Simulation summary

| formula | system | functional | remark | O 1s XPS binding energy shift (initial-state approximation) referenced to the mean of all O sites in the defect-free film [eV] | initial-state O 1s core-level binding energy shift relative to the same atom in the defect-free structure [eV] |
|---|---|---|---|---|---|
| amorphous-phase InGaZnO4 | O atom (bonded to 3 In; 3.75 Å from the defect) at an O vacancy holding one H (charge +1; as H on metal; the missing O was bonded to 1 In, 2 Ga and 1 Zn; nearest metals Zn at 2.0 Å, Ga at 2.2 Å, In at 2.3 Å, Zn at 3.3 Å and Ga at 3.4 Å) | r2SCAN | not checked against measurements; a learned potential made the glass; includes a lasting rearrangement of the glass; without the cell's charged background, about 0.2 eV higher per unit of positive charge; with the core hole its sign may differ | -0.49 | 0.04 |